Simulation summary

collision theory for hard spheres 5 Å across gives the gas-phase protonolysis Mo(N(CH3)2)4 + HI → Mo(N(CH3)2)3I + HN(CH3)2 (remark: not checked against measurements; no saddle was found, and the real rate may be far lower) a base-10 logarithm of an upper limit to the limiting high-pressure rate constant k∞ in cm³ molecule⁻¹ s⁻¹ at 100 °C of -9.6, a base-10 logarithm of an upper limit to the limiting high-pressure rate constant k∞ in cm³ molecule⁻¹ s⁻¹ at 200 °C of -9.6, a base-10 logarithm of an upper limit to the limiting high-pressure rate constant k∞ in cm³ molecule⁻¹ s⁻¹ at 300 °C of -9.5 and a base-10 logarithm of an upper limit to the limiting high-pressure rate constant k∞ in cm³ molecule⁻¹ s⁻¹ at 400 °C of -9.5. r2SCAN gives an O atom (bonded to 4 In; 3.04 Å from the defect) at an O vacancy (charge 0; the missing O was bonded to 4 In; nearest metals In at 1.9 Å, In at 2.0 Å, In at 2.4 Å, In at 2.5 Å and In at 3.6 Å) in In2O3 in the amorphous phase (remark: not checked against measurements; a learned potential made the glass; it may ionize in a larger cell; with the core hole its sign may differ) an initial-state O 1s core-level shift (CLS) from the mean O binding energy in the defect-free film of -0.09 eV and a ΔEB(O 1s, initial state) with respect to the same site in the defect-free cell of 0.14 eV.